Calculated properties

## Re2S2SeTe, two-dimensional (2D) nanosheet
PBEsol results
E_form: -0.26 eV/atom

## orthorhombic carbon diselenide (Cmce, orthorhombic)
rVV10 results
E_form: 0.66 eV/atom

## monoclinic SnHg2STe2 (C2/m, monoclinic)
MS0 results
remark: doubtful: it includes the strain energy of another functional's geometry
E_form: -0.16 eV/atom

## SrAg2SiTe4 (I222)
WC results
E_form: -0.44 eV/atom

## monoclinic sodium hydrogen selenide (P21/m, monoclinic)
HSE06 results
E_form: -0.66 eV/atom
observed: NaHSe (II, R-3m): formation enthalpy = -27.8 kcal/mol

## monoclinic SbAsTe3 (P21/m, monoclinic)
optB88-vdW results
remark: doubtful: it includes the strain energy of another functional's geometry
E_form: 0.00 eV/atom

## orthorhombic NbPt2 intermetallic (Immm, orthorhombic)
revTPSS results
remark: doubtful: it includes the strain energy of another functional's geometry
E_form: -0.69 eV/atom

## rhombohedral Ba2CaB6O12 (R-3, rhombohedral)
mBEEF results
E_form: -3.00 eV/atom

## orthorhombic Pb2SnS3 (lead tin sulfide) (Immm, orthorhombic)
PBEsol results
E_form: -0.53 eV/atom

## orthorhombic B3AlP3As (Pmm2, orthorhombic)
r2SCAN results
E_form: -0.29 eV/atom

## tetragonal CrCo2Ge (chromium cobalt germanide) (P4/mmm, tetragonal)
r2SCAN results
E_form: -0.03 eV/atom

## Ni2Co3Ge (P-3m1)
SCAN results
remark: doubtful
E_form: -0.04 eV/atom